DFT results

Co on Hf's site in monoclinic HfO2 (space group P21/c) (charge +2, spin 3/2, about C1 symmetry, nucleus: O with 1 Co at 1.84 Å and 2 Hf at 2.11 to 2.15 Å, 1.84 Å from the atom with the most spin) was studied in r²SCAN on HSE06 geometries (remark: a lower, rearranged state exists; the ground state is unsure; in a test radical the isotropic part was over 25% off the all-electron value), where its isotropic ¹⁷O hyperfine coupling a equals -3.57 MHz and its axial ¹⁷O hyperfine coupling b (A∥ = a + 2b) equals 3.42 MHz. Within HSE06, arsenic replacing silicon neighboring an oxygen monovacancy in α-quartz silicon dioxide (charge 0, spin 1/2, about C1 symmetry, nucleus: O with 2 Si at 1.62 Å, 1.62 Å from the atom with the most spin, the lower in isotropic coupling's size of 2 such) is found to have an isotropic ¹⁷O hyperfine coupling a of -51.1 MHz, an axial ¹⁷O hyperfine coupling b (A∥ = a + 2b) of -9.16 MHz, a quadrupole coupling eQVzz/h of ¹⁷O of -5.23 MHz, a field-gradient asymmetry η of 0.33, a net spin on the atom (in its Voronoi cell) of 0.057 electrons and a net s spin on the atom (in its PAW sphere) of 0.006 electrons. Within HSE06, fluorine replacing oxygen neighboring an oxygen monovacancy in α-aluminium oxide (space group R-3c, No. 167) (charge 0, spin 1/2, about C1 symmetry, nucleus: O with 4 Al at 1.85 to 1.97 Å, 3.37 Å from the atom with the most spin) is found to have an isotropic ¹⁷O hyperfine coupling a of -28.5 MHz, an axial ¹⁷O hyperfine coupling b (A∥ = a + 2b) of -2.89 MHz, a quadrupole coupling eQVzz/h of ¹⁷O of 2.23 MHz, a field-gradient asymmetry η of 0.54, a net spin on the atom (in its Voronoi cell) of 0.021 electrons and a net s spin on the atom (in its PAW sphere) of 0.003 electrons. Within r²SCAN on HSE06 geometries, fluorine replacing oxygen in m-zirconium oxide (charge 0, spin 1/2, on the O site with 3 Zr at a mean 2.09 Å, about C1 symmetry, nucleus: O with 4 Zr at 2.14 to 2.29 Å, 2.14 Å from the atom with the most spin) (remark: in a test radical the isotropic part was over 25% off the all-electron value) is found to have an isotropic ¹⁷O hyperfine coupling a of -3.79 MHz and an axial ¹⁷O hyperfine coupling b (A∥ = a + 2b) of -5.91 MHz. Interstitial oxygen in ordered Hf0.5Zr0.5O2 (space group Pc, No. 7) (polar orthorhombic phase, Hf and Zr in alternate (001) planes, charge +1, spin 1/2, about C1 symmetry, nucleus: O with 2 Zr at 2.04 to 2.21 Å and 1 Hf at 2.14 Å, 2.45 Å from the atom with the most spin) was studied in r²SCAN on HSE06 geometries (remark: this charge is never the stable one; in a test radical the isotropic part was over 25% off the all-electron value), where its isotropic ¹⁷O hyperfine coupling a equals -7.20 MHz and its axial ¹⁷O hyperfine coupling b (A∥ = a + 2b) equals -9.23 MHz.